{"compound": "amorphous GaZnO_x (Ga/Zn = 1/2)", "system": "Zn atom (neighbours O at 1.95, 1.97 and 2.02 Å; nearest metal Zn at 2.59 Å; 1.95 Å from the defect) with the most spin in its sphere at an O vacancy holding one H (charge 0; as H on metal; the missing O was bonded to 1 Ga and 3 Zn; nearest metals Zn at 1.7 Å, Zn at 2.0 Å, Zn at 2.1 Å, Ga at 2.2 Å and Zn at 3.3 Å)", "method": "LAK on r2SCAN geometries", "remark": "not checked against measurements; a learned potential made the glass; the isotropic part lacks core polarization; this form is never the stable one in HSE06", "a_iso(⁶⁷Zn) [MHz]": 315, "⁶⁷Zn hyperfine tensor eigenvalue closest to zero [MHz]": 303, "intermediate-magnitude ⁶⁷Zn A-tensor principal component [MHz]": 306, "principal ⁶⁷Zn hyperfine coupling constant of largest magnitude [MHz]": 336}
{"compound": "amorphous GaZnO_x (Ga/Zn = 2/1)", "system": "Zn atom (neighbours O at 1.92, 2.07, 2.08 and 2.11 Å; nearest metal Zn at 2.86 Å; 4.23 Å from the defect) at an O vacancy holding one H (charge 0; as H on metal; the missing O was bonded to 2 Ga and 1 Zn; nearest metals Zn at 1.7 Å, Ga at 2.1 Å, Ga at 2.5 Å, Ga at 3.0 Å and Ga at 3.2 Å)", "method": "LAK on r2SCAN geometries", "remark": "not checked against measurements; a learned potential made the glass; it may ionize in a larger cell; the isotropic part lacks core polarization; this form is never the stable one in HSE06", "a_iso(⁶⁷Zn) [MHz]": 5.5, "⁶⁷Zn hyperfine tensor eigenvalue closest to zero [MHz]": 5.3, "intermediate-magnitude ⁶⁷Zn A-tensor principal component [MHz]": 5.4, "principal ⁶⁷Zn hyperfine coupling constant of largest magnitude [MHz]": 5.6}
{"compound": "amorphous GaZnO_x (Ga/Zn = 1/1)", "system": "Zn atom (neighbours O at 1.93, 1.98, 2.05 and 2.12 Å; nearest metal Zn at 2.60 Å; 4.77 Å from the defect) at an O vacancy holding one H (charge 0; as H on metal; the missing O was bonded to 1 Ga and 2 Zn; nearest metals Ga at 1.7 Å, Zn at 2.0 Å, Zn at 2.1 Å, Ga at 2.9 Å and Zn at 3.3 Å)", "method": "LAK on r2SCAN geometries", "remark": "not checked against measurements; a learned potential made the glass; it may ionize in a larger cell; the isotropic part lacks core polarization; this form is never the stable one in HSE06", "a_iso(⁶⁷Zn) [MHz]": 20.2, "⁶⁷Zn hyperfine tensor eigenvalue closest to zero [MHz]": 19.9, "intermediate-magnitude ⁶⁷Zn A-tensor principal component [MHz]": 20.0, "principal ⁶⁷Zn hyperfine coupling constant of largest magnitude [MHz]": 20.8}
{"compound": "InGaZnO4 in the amorphous state", "system": "Zn atom (neighbours O at 1.92, 2.00, 2.01 and 2.02 Å; nearest metal Zn at 2.92 Å; 3.98 Å from the defect) at an O vacancy with one H 2.9 Å away (charge 0; as H on metal; the missing O was bonded to 3 In and 1 Ga; the metals nearest to the vacant site are In at 1.8 Å, In at 2.2 Å, Ga at 2.2 Å, In at 3.4 Å and In at 3.6 Å)", "method": "LAK on r2SCAN geometries", "remark": "not checked against measurements; a learned potential made the glass; it may ionize in a larger cell; the isotropic part lacks core polarization; this form is never the stable one in HSE06", "a_iso(⁶⁷Zn) [MHz]": 14.8, "⁶⁷Zn hyperfine tensor eigenvalue closest to zero [MHz]": 14.1, "intermediate-magnitude ⁶⁷Zn A-tensor principal component [MHz]": 14.4, "principal ⁶⁷Zn hyperfine coupling constant of largest magnitude [MHz]": 15.9}
{"compound": "amorphous GaZnO_x (Ga/Zn = 1/5)", "system": "Zn atom (neighbours O at 1.88, 1.99 and 2.01 Å; nearest metal Ga at 2.70 Å; 1.94 Å from the defect) at an O vacancy with one H 3.4 Å away (charge 0; as H on metal; the missing O was bonded to 1 Ga and 3 Zn; the metals nearest to the vacant site are Ga at 1.6 Å, Zn at 1.9 Å, Zn at 2.4 Å, Zn at 2.5 Å and Zn at 3.3 Å)", "method": "r²SCAN", "remark": "not checked against measurements; a learned potential made the glass; the structure isn't a minimum in HSE06; the isotropic part lacks core polarization; this form is never the stable one in HSE06", "a_iso(⁶⁷Zn) [MHz]": 130, "⁶⁷Zn hyperfine tensor eigenvalue closest to zero [MHz]": 118, "intermediate-magnitude ⁶⁷Zn A-tensor principal component [MHz]": 122, "principal ⁶⁷Zn hyperfine coupling constant of largest magnitude [MHz]": 150}
{"compound": "amorphous In-Ga-Zn oxide (In:Ga:Zn = 1:4:1)", "system": "Zn atom (neighbours O at 1.90, 1.95, 1.97 and 2.16 Å; nearest metal Ga at 2.71 Å; 4.21 Å from the defect) at an O vacancy holding one H (charge 0; as H on metal; the missing O was bonded to 3 Ga and 1 Zn; nearest metals Ga at 1.7 Å, Ga at 1.9 Å, Ga at 2.5 Å, Zn at 2.7 Å and Ga at 3.6 Å)", "method": "HSE06 on r2SCAN geometries", "remark": "not checked against measurements; a learned potential made the glass; it may ionize in a larger cell; the isotropic part lacks core polarization; this form is never the stable one in HSE06", "a_iso(⁶⁷Zn) [MHz]": 13.6, "⁶⁷Zn hyperfine tensor eigenvalue closest to zero [MHz]": 10.2, "intermediate-magnitude ⁶⁷Zn A-tensor principal component [MHz]": 11.8, "principal ⁶⁷Zn hyperfine coupling constant of largest magnitude [MHz]": 18.9}
{"compound": "amorphous phase of In-Ga-Zn-O with 1:1:4 cation stoichiometry", "system": "Zn atom (neighbours O at 1.87, 1.92 and 2.00 Å; nearest metal Ga at 2.64 Å; 4.89 Å from the defect) at an O vacancy holding one H (charge 0; as H on metal; the missing O was bonded to 2 Ga and 2 Zn; nearest metals Ga at 1.8 Å, Zn at 1.8 Å, Zn at 2.5 Å, Ga at 2.6 Å and Zn at 3.3 Å)", "method": "r²SCAN", "remark": "not checked against measurements; a learned potential made the glass; it may ionize in a larger cell; the isotropic part lacks core polarization; this form is never the stable one in HSE06", "a_iso(⁶⁷Zn) [MHz]": 102, "⁶⁷Zn hyperfine tensor eigenvalue closest to zero [MHz]": 92.0, "intermediate-magnitude ⁶⁷Zn A-tensor principal component [MHz]": 93.0, "principal ⁶⁷Zn hyperfine coupling constant of largest magnitude [MHz]": 120}
{"compound": "amorphous phase of In-Ga-Zn-O with 1:3:6 cation stoichiometry", "system": "Zn atom (neighbours O at 1.90 and 1.92 Å; H at 1.75 Å; nearest metal Zn at 2.69 Å; 1.54 Å from the defect) at an O vacancy holding one H (charge 0; as H on metal; the missing O was bonded to 1 Ga and 3 Zn; nearest metals Zn at 1.5 Å, Zn at 1.9 Å, Zn at 2.3 Å, Ga at 2.5 Å and In at 3.6 Å)", "method": "HSE06 on r2SCAN geometries", "remark": "not checked against measurements; a learned potential made the glass; it may ionize in a larger cell; the isotropic part lacks core polarization; this form is never the stable one in HSE06", "a_iso(⁶⁷Zn) [MHz]": 262, "⁶⁷Zn hyperfine tensor eigenvalue closest to zero [MHz]": 248, "intermediate-magnitude ⁶⁷Zn A-tensor principal component [MHz]": 251, "principal ⁶⁷Zn hyperfine coupling constant of largest magnitude [MHz]": 286}